First-principles data

- ordered Mg0.5Cd0.25Zn0.25O (P4/mmm), -1% (110) biaxial strain: HSE06@PBE calculated minimum direct energy gap 3.921 eV
- TaNbMo2S8 (Pm): rev-vdW-DF2 D(E) averaged from about 0.4 eV below to about 0.4 eV above E_F 0.514 states/eV per atom
- C, sheet, +1% uniaxial strain in its plane, at right angles to a shortest lattice vector, other dimensions held: GFN1-xTB (tight binding) (remark: doubtful: the k-mesh, or the interpolation on it, may be too coarse) E(ε) − E(0) 2.692 meV per atom, 2D uniaxial stress σ (positive in tension) 3.460 N/m
- ZnGeO2 (P4/nmm): DFT (LDA) minimum optical phonon frequency ω_min at the Γ point (imaginary modes negative) -90.24 1/cm